## model of the nitrided SiO2–4H-SiC(11-20) interface, O atom (bonded to 2 Si at 1.62 to 1.63 Å with an angle of 130°; 0.6 Å into the amorphous SiO2 from the interface) in a stack
hybrid DFT (HSE06) results
remark: one small model of the interface
IAO atomic charge of oxygen in the electronic ground state: -0.90 e

## a-SiO2/a-InGaZnO4 stack, O atom (bonded to 1 Ga at 1.84 Å and 2 In at 2.12 to 2.14 Å; 1.3 Å into the amorphous InGaZnO4 from the interface) in a stack
hybrid DFT (HSE06) results
remark: one small model of the interface
IAO atomic charge of oxygen in the electronic ground state: -0.85 e

## Al2O3 on cation-terminated In0.5Ga0.5As(001), O atom (bonded to 1 Al at 1.82 Å, 1 Ga at 1.91 Å and 1 In at 2.25 Å; 0.8 Å into the amorphous Al2O3 from the interface) in a stack
hybrid DFT (HSE06) results
remark: one small model of the interface; the alloy is an ordered stand-in
IAO atomic charge of oxygen in the electronic ground state: -0.81 e

## Si(001) with an overlayer of SiO2, O atom (bonded to 2 Si at 1.63 to 1.65 Å with an angle of 136°; 2.8 Å from the defect's centre; 1.9 Å into the amorphous SiO2 from the interface) at a Si dangling bond (backed by three O) with added SH (charge 0; 3.3 Å into the amorphous SiO2 from the interface) in a stack
hybrid DFT (HSE06) results
remark: one small model of the interface
IAO atomic charge of oxygen in the electronic ground state: -0.91 e

## SiO2/Si0.75Ge0.25(001) system with the in-plane lattice parameter fixed to that of Si, O atom (bonded to 2 Si at 1.62 to 1.63 Å with an angle of 145°; 2.6 Å from the defect's centre; 1.5 Å into the amorphous SiO2 from the interface) at an O vacancy with added F (charge +1; 1.8 Å into the amorphous SiO2 from the interface) in a stack
hybrid DFT (HSE06) results
remark: one small model of the interface; the alloy is an ordered stand-in
IAO atomic charge of oxygen in the electronic ground state: -0.89 e

## amorphous Al2O3 with an orthorhombic Hf0.5Zr0.5O2(100) overlayer, O atom (bonded to 2 Al at 1.87 to 1.93 Å, 1 Zr at 2.20 Å and 1 Hf at 2.22 Å; 0.4 Å into the orthorhombic Hf0.5Zr0.5O2 from the interface) in a stack
hybrid DFT (HSE06) results
remark: one small model of the interface; the alloy is an ordered stand-in
IAO atomic charge of oxygen in the electronic ground state: -0.84 e

## a-Al2O3/a-InGaZn4O7 stack, O atom (bonded to 1 H at 0.97 Å and 2 Al at 1.87 to 1.88 Å; bonded to the added H; 2.7 Å into the amorphous Al2O3 from the interface) at an O vacancy with added 2 H (charge +4; 1.6 Å into the amorphous Al2O3 from the interface) in a stack
hybrid DFT (HSE06) results
remark: one small model of the interface; includes a wider rearrangement of the stack; atoms move off their sites; the passivant doesn't stay bonded at the defect
IAO atomic charge of oxygen in the electronic ground state: -0.78 e

## orthorhombic HfO2(100) on amorphous Al2O3, O atom (bonded to 3 Hf at 1.97 to 2.22 Å; 1.9 Å into the orthorhombic HfO2 from the interface) in a stack
hybrid DFT (HSE06) results
remark: one small model of the interface
IAO atomic charge of oxygen in the electronic ground state: -0.77 e

## Al-doped HfO2/SiO2 on Si(001), O atom (bonded to 2 Hf at 1.88 to 1.98 Å with an angle of 136°; 4.0 Å into the amorphous HfO2 from the SiO2/HfO2 interface nearest the channel's upper face) in a stack
hybrid DFT (HSE06) results
remark: one small model of the interface
IAO atomic charge of oxygen in the electronic ground state: -0.69 e

## a-Al2O3/a-InGa3Zn2O8 stack, O atom (bonded to 1 H at 0.96 Å, 1 Al at 1.88 Å and 1 Ga at 1.97 Å; bonded to the added H; 0.4 Å into the amorphous Al2O3 from the interface) at an O vacancy with added 2 H (charge +2; 0.9 Å into the amorphous InGa3Zn2O8 from the interface) in a stack
hybrid DFT (HSE06) results
remark: one small model of the interface; includes a wider rearrangement of the stack
IAO atomic charge of oxygen in the electronic ground state: -0.79 e

## m-HfO2(001) on a-SiO2, O atom (bonded to 2 Si at 1.61 to 1.62 Å with an angle of 129°; 4.8 Å from the defect's centre; 6.1 Å into the amorphous SiO2 from the interface) at interstitial H (charge -1; 5.2 Å into the amorphous SiO2 from the interface) in a stack
hybrid DFT (HSE06) results
remark: one small model of the interface
IAO atomic charge of oxygen in the electronic ground state: -0.93 e

## a-Al2O3/a-InGaZnO4 stack, O atom (bonded to 1 Al at 1.72 Å, 1 Zn at 1.87 Å and 1 In at 2.08 Å; 3.1 Å from the defect's centre; 2.0 Å into the amorphous InGaZnO4 from the interface) at an O vacancy with added 2 F (charge 0; 0.5 Å into the amorphous Al2O3 from the interface) in a stack
hybrid DFT (HSE06) results
remark: one small model of the interface; includes a wider rearrangement of the stack; atoms move off their sites
IAO atomic charge of oxygen in the electronic ground state: -1.00 e

## amorphous HfO2 on amorphous InGa3Zn2O8, O atom (bonded to 3 Hf at 2.05 to 2.11 Å; 4.0 Å from the defect's centre; 3.9 Å into the amorphous HfO2 from the interface) at an O vacancy (charge +2; 5.8 Å into the amorphous HfO2 from the interface) in a stack
hybrid DFT (HSE06) results
remark: one small model of the interface
IAO atomic charge of oxygen in the electronic ground state: -0.76 e

## Ge(001) with an overlayer of SiO2, O atom (bonded to 2 Si at 1.62 to 1.63 Å with an angle of 142°; 5.1 Å into the amorphous SiO2 from the interface) in a stack
hybrid DFT (HSE06) results
remark: one small model of the interface
IAO atomic charge of oxygen in the electronic ground state: -0.92 e

## a-Al2O3/a-In3GaZn2O8 stack, O atom (bonded to 2 Al at 1.72 to 1.83 Å and 1 Zn at 1.92 Å; 0.6 Å into the amorphous Al2O3 from the interface) in a stack
hybrid DFT (HSE06) results
remark: one small model of the interface
IAO atomic charge of oxygen in the electronic ground state: -1.04 e

## amorphous ZrO2 on amorphous SiO2, O atom (bonded to 2 Si at 1.63 Å with an angle of 130°; 0.1 Å into the amorphous ZrO2 from the interface) in a stack
hybrid DFT (HSE06) results
remark: one small model of the interface
IAO atomic charge of oxygen in the electronic ground state: -0.94 e

## Al2O3 on the Ga-terminated GaAs(001) surface, O atom (bonded to 1 Al at 1.70 Å and 1 Ga at 1.79 Å with an angle of 121°; 0.4 Å into the GaAs from the interface) in a stack
hybrid DFT (HSE06) results
remark: one small model of the interface
IAO atomic charge of oxygen in the electronic ground state: -0.91 e

## Si(001) with an overlayer of HfO2, O atom (bonded to 3 Hf at 1.99 to 2.23 Å; 6.1 Å into the amorphous HfO2 from the interface) in a stack
hybrid DFT (HSE06) results
remark: one small model of the interface
IAO atomic charge of oxygen in the electronic ground state: -0.74 e

## Al2O3 on Si(001), O atom (bonded to 2 Al at 1.70 Å with an angle of 136°; 3.6 Å into the amorphous Al2O3 from the interface) in a stack
hybrid DFT (HSE06) results
remark: one small model of the interface
IAO atomic charge of oxygen in the electronic ground state: -0.97 e

## non-crystalline Al2O3 on (11-20)-oriented ZnO, O atom (bonded to 2 Al at 1.77 to 1.85 Å and 1 Zn at 2.09 Å; 0.8 Å into the amorphous Al2O3 from the interface) in a stack
hybrid DFT (HSE06) results
remark: one small model of the interface
IAO atomic charge of oxygen in the electronic ground state: -1.00 e

## Si(001) with an overlayer of Si4O5N2, O atom (bonded to 2 Si at 1.64 to 1.67 Å with an angle of 119°; 0.3 Å from the defect's centre; 1.3 Å into the amorphous Si4O5N2 from the interface) at an N vacancy (charge +1; 1.0 Å into the amorphous Si4O5N2 from the interface) in a stack
hybrid DFT (HSE06) results
remark: one small model of the interface; atoms move off their sites
IAO atomic charge of oxygen in the electronic ground state: -0.90 e

## a-HfO2/a-In2O3 stack, O atom (bonded to 1 H at 0.99 Å and 2 Hf at 2.06 to 2.12 Å; bonded to the added H; 1.7 Å into the amorphous HfO2 from the interface) at an O vacancy with added 2 H (charge +4; 0.3 Å into the amorphous In2O3 from the interface) in a stack
hybrid DFT (HSE06) results
remark: one small model of the interface; includes a wider rearrangement of the stack; atoms move off their sites; the passivant doesn't stay bonded at the defect
IAO atomic charge of oxygen in the electronic ground state: -0.75 e

## amorphous HfO2 on monolayer WS2, O atom (bonded to 3 Hf at 2.00 to 2.11 Å; 3.8 Å from the defect's centre; 4.4 Å into the amorphous HfO2 from the interface) at an O dangling bond (backed by three Hf) (charge -1; 2.0 Å into the amorphous HfO2 from the interface) in a stack
HSE06 on HSE06+D3(BJ) geometries results
remark: one small model of the interface
IAO atomic charge of oxygen in the electronic ground state: -0.72 e

## Al2O3/SiO2/(001) Si heterostructure, O atom (bonded to 2 Si at 1.61 to 1.67 Å with an angle of 139°; 1.6 Å from the defect's centre; at the Si/SiO2 interface at the channel's lower face) at a Si dangling bond (backed by two Si and one O) (charge +1; 0.9 Å into the Si from the Si/SiO2 interface at the channel's lower face) in a stack
hybrid DFT (HSE06) results
remark: one small model of the interface
IAO atomic charge of oxygen in the electronic ground state: -0.85 e

## amorphous Al2O3 on β-Ga2O3(-201), O atom (bonded to 3 Al at 1.76 to 1.93 Å; 5.0 Å into the amorphous Al2O3 from the interface) in a stack
hybrid DFT (HSE06) results
remark: one small model of the interface; the glass has partly ordered
IAO atomic charge of oxygen in the electronic ground state: -0.90 e

## Ge(111) with an overlayer of GeO2, O atom (bonded to 2 Ge at 1.74 to 1.75 Å with an angle of 129°; 4.6 Å into the amorphous GeO2 from the interface) in a stack
hybrid DFT (HSE06) results
remark: one small model of the interface
IAO atomic charge of oxygen in the electronic ground state: -0.84 e

## amorphous SiO2 on (-201) β-Ga2O3, O atom (bonded to 2 Si at 1.60 to 1.61 Å with an angle of 139°; 5.6 Å into the amorphous SiO2 from the interface) in a stack
hybrid DFT (HSE06) results
remark: one small model of the interface
IAO atomic charge of oxygen in the electronic ground state: -0.93 e

## a-HfO2/a-InGaZn4O7 stack, O atom (bonded to 3 Zn at 1.96 to 2.17 Å and 1 In at 2.13 Å; 2.8 Å into the amorphous InGaZn4O7 from the interface) in a stack
hybrid DFT (HSE06) results
remark: one small model of the interface
IAO atomic charge of oxygen in the electronic ground state: -1.25 e

## Al2O3 on Al0.25Ga0.75N(0001), O atom (bonded to 3 Al at 1.82 to 1.91 Å; 5.2 Å from the defect's centre; 1.4 Å into the amorphous Al2O3 from the interface at the N face (000-1) of Al0.25Ga0.75N) at an O vacancy (charge +2; 2.9 Å into the amorphous Al2O3 from the interface at the N face (000-1) of Al0.25Ga0.75N) in a stack
hybrid DFT (HSE06) results
remark: one small model of the interface; the glass has partly ordered; includes a wider rearrangement of the stack; atoms move off their sites
IAO atomic charge of oxygen in the electronic ground state: -0.86 e

## Al2SiO5-on-GaN heterostructure with (0001) substrate orientation, O atom (bonded to 1 Si at 1.68 Å and 2 Al at 1.81 to 1.88 Å; 5.0 Å into the amorphous Al2SiO5 from the interface at the N face (000-1) of GaN) in a stack
hybrid DFT (HSE06) results
remark: one small model of the interface
IAO atomic charge of oxygen in the electronic ground state: -0.87 e

## amorphous ZrO2 on amorphous Al2O3, O atom (bonded to 3 Zr at 2.04 to 2.22 Å; 0.7 Å into the amorphous ZrO2 from the interface) in a stack
hybrid DFT (HSE06) results
remark: one small model of the interface
IAO atomic charge of oxygen in the electronic ground state: -0.76 e

## orthorhombic Hf0.5Zr0.5O2(100) on amorphous SiO2, O atom (bonded to 2 Zr at 2.02 to 2.11 Å and 1 Hf at 2.13 Å; 3.2 Å from the defect's centre; 1.9 Å into the orthorhombic Hf0.5Zr0.5O2 from the interface) at an O vacancy (charge -2; 0.3 Å into the orthorhombic Hf0.5Zr0.5O2 from the interface) in a stack
hybrid DFT (HSE06) results
remark: one small model of the interface; the alloy is an ordered stand-in
IAO atomic charge of oxygen in the electronic ground state: -0.75 e